Simulation summary

| formula | system | functional | remark | result |
|---|---|---|---|---|
| In-site-doped In2O3 (Ia-3) with [Si]/([Si] + [In]) = 1.56% (4.8×10²⁰ cm⁻³) | neutral impurity under periodic boundary conditions, site surrounded by 6 O, site-symmetry group -3, cell held at the undoped r2SCAN lattice, without spin-orbit coupling | TASK on r2SCAN geometries | the same calculation in HSE06 missed its lab check; another form is close in energy, and other methods may prefer it | optical band gap widening of the undoped host with the same number of electrons in the rigid-band model 0.768 eV; optical effective mass of the undoped host in the rigid-band approximation at the same electron concentration 0.345 m0; unscreened plasma frequency ħω_p (rigid-band model of the undoped host, same electron density) 1.38 eV |
| InGaZnO4 (R3m) with Sn on 4% of the Zn sites (4.9×10²⁰ cm⁻³) | crystal with Ga and Zn in separate layers, periodic array of neutral dopants, at the undoped r2SCAN lattice, no spin-orbit coupling | TASK on r2SCAN geometries | the same calculation in HSE06 missed its lab check | optical band gap widening of the undoped host with the same number of electrons in the rigid-band model 1.058 eV; optical effective mass of the undoped host in the rigid-band approximation at the same electron concentration 0.424 m0; unscreened plasma frequency ħω_p (rigid-band model of the undoped host, same electron density) 1.79 eV |
| Ce_Mg-doped MgZnO2 (Pmc21) at 12.5% site fraction, 2.6×10²¹ Ce/cm³ | ordered alloy phase, periodic dopants in the neutral charge state, undoped r2SCAN lattice vectors, spin-orbit effects omitted | TASK on r2SCAN geometries | the same calculation in HSE06 missed its lab check | optical band gap widening of the undoped host with the same number of electrons in the rigid-band model 1.508 eV; optical effective mass of the undoped host in the rigid-band approximation at the same electron concentration 0.599 m0; unscreened plasma frequency ħω_p (rigid-band model of the undoped host, same electron density) 2.47 eV |
| ZnTe (F-43m) with I on 3.12% of the Te sites (5.6×10²⁰ cm⁻³) | periodic array of neutral dopants, at the undoped r2SCAN+rVV10 lattice, no spin-orbit coupling | HSE06 on r2SCAN geometries | this method missed its lab check | optical band gap widening of the undoped host with the same number of electrons in the rigid-band model 0.685 eV; optical effective mass of the undoped host in the rigid-band approximation at the same electron concentration 0.246 m0; unscreened plasma frequency ħω_p (rigid-band model of the undoped host, same electron density) 1.76 eV |
| γ-InSe (R3m) doped with Cd on 2% of the In sites (3.4×10²⁰ cm⁻³) | bulk layered, fixed cell of the undoped crystal (r2SCAN+rVV10), periodic neutral dopants, upper-half site (along z) with 3 Se and 1 In nearest neighbors, 3m site, SOC excluded | TASK on r2SCAN+rVV10 geometries | the same calculation in HSE06 missed its lab check; another form is close in energy, and other methods may prefer it | optical band gap widening 0.435 eV; hole conductivity effective mass 0.538 m0; unscreened plasma frequency 0.933 eV |
| cerium-doped R3m InGaZnO4 with a dopant concentration of 1.4×10²¹ cm⁻³ (11.1% of the indium sites) | crystalline, Ga and Zn in distinct layers, ordered neutral dopants, lattice constants fixed at pristine r2SCAN values, SOC neglected | r2SCAN meta-GGA | the same calculation in HSE06 missed its lab check; dopant states pin the Fermi level, so the carrier count is an estimate | optical band gap widening of the undoped host with the same number of electrons in the rigid-band model 0.771 eV; optical effective mass of the undoped host in the rigid-band approximation at the same electron concentration 0.350 m0; unscreened plasma frequency ħω_p (rigid-band model of the undoped host, same electron density) 1.35 eV |
| hexagonal 2H-MoTe2 (P63/mmc) with Te sites 1% occupied by I (2.6×10²⁰ dopants/cm³) | neutral dopants periodically arranged in the layered bulk, cell fixed to the undoped r2SCAN+rVV10 one, spin-orbit interaction omitted | TASK on r2SCAN+rVV10 geometries | the same calculation in HSE06 missed its lab check; the sampled k-points may miss some valleys | absorption-edge blueshift for the pristine host with as many added electrons and a uniform compensating background 0.029 eV; optical mass of the pristine host at the same free-electron density with compensating jellium 0.688 m0; Drude plasma frequency of the pristine host with the same electron concentration and a uniform compensating background 0.721 eV |
| hexagonal 2H-MoTe2 (P63/mmc) with Te sites 1.56% occupied by As (4.1×10²⁰ dopants/cm³) | neutral dopants periodically arranged in the layered bulk, cell fixed to the undoped r2SCAN+rVV10 one, spin-orbit interaction omitted | TASK on r2SCAN+rVV10 geometries | the same calculation in HSE06 missed its lab check | absorption-edge blueshift of the pristine host in the rigid-band approximation (RBA) at equivalent hole doping 0.083 eV; optical effective mass m*_opt (undoped host, rigid bands, same hole concentration) 1.10 m0; bare plasma frequency ωp of the pristine host under rigid-band p-type doping to the same carrier density 0.712 eV |
| Na-substituted ZnSe (F-43m, Zn-site dopant fraction 6.25%, dopant concentration 1.4×10²¹ cm⁻³) | neutral dopants in a periodic supercell, undoped r2SCAN lattice parameters, without SOC | HSE06 on r2SCAN geometries | this method missed its lab check | optical band gap widening 0.493 eV; hole conductivity effective mass 0.814 m0; unscreened plasma frequency 1.53 eV |
| Br-doped ZnSe (F-43m, 6.9×10²⁰ cm⁻³, 3.12% of Se sites substituted) | neutral dopants in a periodic supercell, undoped r2SCAN lattice parameters, without SOC | TASK on r2SCAN geometries | the same calculation in HSE06 missed its lab check | optical band gap widening of the undoped host with the same number of electrons in the rigid-band model 1.156 eV; optical effective mass of the undoped host in the rigid-band approximation at the same electron concentration 0.412 m0; unscreened plasma frequency ħω_p (rigid-band model of the undoped host, same electron density) 1.52 eV |
| Te-doped InSb (F-43m, 9.0×10²⁰ cm⁻³, 6.25% of Sb sites substituted) | non-SOC calculation, ordered array of charge-neutral dopants, undoped r2SCAN+rVV10 cell parameters | r2SCAN meta-GGA | the same calculation in HSE06 missed its lab check | optical band gap widening of the undoped host with the same number of electrons in the rigid-band model 1.156 eV; optical effective mass of the undoped host in the rigid-band approximation at the same electron concentration 0.205 m0; unscreened plasma frequency ħω_p (rigid-band model of the undoped host, same electron density) 2.46 eV |
| aluminum-doped cubic ZnS (space group F-43m), 1.56% Zn-site substitution, 4.0×10²⁰ cm⁻³ | neutral dopants in a periodic supercell, undoped r2SCAN lattice parameters, without SOC | TASK on r2SCAN geometries | the same calculation in HSE06 missed its lab check | optical band gap widening of the undoped host with the same number of electrons in the rigid-band model 0.703 eV; optical effective mass of the undoped host in the rigid-band approximation at the same electron concentration 0.399 m0; unscreened plasma frequency ħω_p (rigid-band model of the undoped host, same electron density) 1.17 eV |